Simulation summary

| crystal | system | theory | remark | result |
|---|---|---|---|---|
| amorphous InGaZnO4 | Ga atom (bonded to 5 O; 3.51 Å from the defect) at an O vacancy holding two H (charge 0; as two H on metals; the missing O was bonded to 3 In and 1 Zn; nearest metals In at 2.1 Å, In at 2.3 Å, Zn at 2.3 Å, In at 2.4 Å and Zn at 2.9 Å) | r2SCAN | such values missed their lab check; a learned potential made the glass; includes a lasting rearrangement of the glass | nuclear quadrupole coupling constant C_Q of ⁷¹Ga -19.2 MHz; electric field gradient asymmetry parameter 0.27 |
| amorphous In-Ga-Zn oxide (In:Ga:Zn = 1:3:2) | Ga atom (bonded to 4 O at 1.82 to 1.85 Å), defect-free, quenched sample 2 | LAK on r²SCAN geometries | such values missed their lab check; a learned potential made the glass | nuclear quadrupole coupling constant C_Q of ⁷¹Ga -12.2 MHz |
| a-InGaO (In:Ga = 1:2) | Ga atom (bonded to 5 O; to 4 O without the defect; 2.64 Å from the defect) at interstitial H (charge -1; as a hydroxyl; nearest metals Ga at 2.5 Å, In at 2.6 Å, Ga at 2.6 Å, In at 2.8 Å and Ga at 2.9 Å) | LAK on r²SCAN geometries | such values missed their lab check; a learned potential made the glass; metals trap two of the electrons, and in HSE06 such forms are almost never as stable as charge +1; includes a lasting rearrangement of the glass; the sign means little, as η is near 1 | nuclear quadrupole coupling constant C_Q of ⁷¹Ga -25.7 MHz |
| non-crystalline In–Ga–Zn oxide with [In]:[Ga]:[Zn] = 3:1:2 | Ga atom (bonded to 4 O at 1.86 to 1.90 Å), non-defective cell, melt-quench realization 5 | HSE06 on r²SCAN geometries | such values missed their lab check; a learned potential made the glass | nuclear quadrupole coupling constant C_Q of ⁷¹Ga 21.5 MHz |
| amorphous In-Ga-Zn oxide (In:Ga:Zn = 2:3:1) | Ga atom (neighbours O at 1.87, 1.89, 1.91, 1.93 and 2.00 Å; nearest metal Ga at 2.84 Å; 2.24 Å from the defect) at an O vacancy (charge +2; the missing O was bonded to 1 In and 2 Ga; nearest metals In at 2.2 Å, Ga at 2.2 Å, Ga at 2.3 Å, In at 3.4 Å and Zn at 3.4 Å) | HSE06 on r²SCAN geometries | such values missed their lab check; a learned potential made the glass | nuclear quadrupole coupling constant C_Q of ⁷¹Ga 18.4 MHz; electric field gradient asymmetry parameter 0.35 |
| amorphous Ga2O3 | Ga atom (bonded to 4 O; 3.60 Å from the defect) at interstitial H (charge -1; as H on metal; nearest metals Ga at 1.5 Å, Ga at 3.0 Å, Ga at 3.1 Å, Ga at 3.1 Å and Ga at 3.2 Å) | LAK on r²SCAN geometries | such values missed their lab check; a learned potential made the glass; usually not the lowest form at this charge | nuclear quadrupole coupling constant C_Q of ⁷¹Ga -24.1 MHz |
| non-crystalline In–Ga–Zn oxide with [In]:[Ga]:[Zn] = 1:2:1 | Ga atom (bonded to 4 O at 1.81 to 1.87 Å), non-defective cell, melt-quench realization 3 | LAK on r²SCAN geometries | such values missed their lab check; a learned potential made the glass | nuclear quadrupole coupling constant C_Q of ⁷¹Ga 20.1 MHz |
| non-crystalline In–Ga–Zn oxide with [In]:[Ga]:[Zn] = 1:4:1 | Ga atom (bonded to 4 O; 3.03 Å from the defect) at an O vacancy holding one H (charge -1; as H on metal; the missing O was bonded to 1 In and 2 Ga; nearest metals Ga at 1.7 Å, In at 1.8 Å, Ga at 2.3 Å, Ga at 3.2 Å and Ga at 3.3 Å) | r2SCAN | such values missed their lab check; a learned potential made the glass; metals trap two of the electrons, and in HSE06 such forms are almost never as stable as charge +1 | nuclear quadrupole coupling constant C_Q of ⁷¹Ga 17.9 MHz; electric field gradient asymmetry parameter 0.76 |
| non-crystalline In–Ga–Zn oxide with [In]:[Ga]:[Zn] = 1:1:4 | Ga atom (bonded to 4 O; 2.48 Å from the defect) at interstitial H (charge -1; as a hydroxyl; nearest metals Zn at 2.4 Å, Zn at 2.5 Å, Ga at 2.5 Å, Ga at 2.8 Å and In at 3.2 Å) | r2SCAN | such values missed their lab check; a learned potential made the glass; it may ionize in a larger cell; metals trap two of the electrons, and in HSE06 such forms are almost never as stable as charge +1; includes a lasting rearrangement of the glass | nuclear quadrupole coupling constant C_Q of ⁷¹Ga 18.8 MHz; electric field gradient asymmetry parameter 0.23 |
| a-GaZnO (Ga:Zn = 5:1) | Ga atom (bonded to 4 O; 3.77 Å from the defect) at an O vacancy holding one H (charge -1; as H on metal; the missing O was bonded to 2 Ga and 2 Zn; nearest metals Ga at 1.4 Å, Ga at 1.7 Å, Ga at 2.1 Å, Ga at 3.0 Å and Ga at 3.6 Å) | HSE06 on r²SCAN geometries | such values missed their lab check; a learned potential made the glass; metals trap two of the electrons, and in HSE06 such forms are almost never as stable as charge +1 | nuclear quadrupole coupling constant C_Q of ⁷¹Ga 15.2 MHz |
| amorphous In-Ga-Zn oxide (In:Ga:Zn = 1:1:2) | Ga atom (bonded to 4 O; 2.72 Å from the defect) at interstitial H (charge +1; as a hydroxyl; nearest metals Ga at 2.3 Å, Zn at 2.4 Å, Ga at 2.7 Å, Zn at 2.9 Å and Ga at 3.6 Å) | LAK on r²SCAN geometries | such values missed their lab check; a learned potential made the glass | nuclear quadrupole coupling constant C_Q of ⁷¹Ga -16.3 MHz |
| amorphous In-Ga oxide (In:Ga = 1:5) | Ga atom (bonded to 5 O at 1.85 to 2.07 Å) (the higher in coupling of 2 such), defect-free, quenched sample 1 | LAK on r²SCAN geometries | such values missed their lab check; a learned potential made the glass | nuclear quadrupole coupling constant C_Q of ⁷¹Ga -21.6 MHz |
| amorphous In-Ga oxide (In:Ga = 1:1) | Ga atom (bonded to 5 O; 3.53 Å from the defect) at interstitial H (charge -1; as H on metal; nearest metals In at 1.9 Å, In at 2.0 Å, Ga at 2.6 Å, In at 2.9 Å and Ga at 3.4 Å) | r2SCAN | such values missed their lab check; a learned potential made the glass; usually not the lowest form at this charge; includes a lasting rearrangement of the glass | nuclear quadrupole coupling constant C_Q of ⁷¹Ga -19.0 MHz; electric field gradient asymmetry parameter 0.33 |
| amorphous In-Ga-Zn oxide (In:Ga:Zn = 2:1:1) | Ga atom (bonded to 5 O; 3.90 Å from the defect) at an O vacancy holding one H (charge +1; as H on metal; the missing O was bonded to 1 In, 1 Ga and 2 Zn; nearest metals In at 1.9 Å, Zn at 2.0 Å, Zn at 2.1 Å, Ga at 2.2 Å and Ga at 3.6 Å) | HSE06 on r²SCAN geometries | such values missed their lab check; a learned potential made the glass | nuclear quadrupole coupling constant C_Q of ⁷¹Ga 16.3 MHz |
| amorphous In-Ga-Zn oxide (In:Ga:Zn = 1:3:6) | Ga atom (bonded to 4 O; 3.93 Å from the defect) at an O vacancy (charge 0; the missing O was bonded to 2 In, 1 Ga and 1 Zn; nearest metals Zn at 1.8 Å, In at 1.8 Å, Ga at 2.3 Å, In at 2.6 Å and Zn at 3.3 Å) | LAK on r²SCAN geometries | such values missed their lab check; a learned potential made the glass; it may ionize in a larger cell | nuclear quadrupole coupling constant C_Q of ⁷¹Ga 18.0 MHz |
| non-crystalline In–Ga–Zn oxide with [In]:[Ga]:[Zn] = 2:1:2 | Ga atom (bonded to 5 O at 1.86 to 2.15 Å), non-defective cell, melt-quench realization 2 | HSE06 on r²SCAN geometries | such values missed their lab check; a learned potential made the glass | nuclear quadrupole coupling constant C_Q of ⁷¹Ga 6.9 MHz |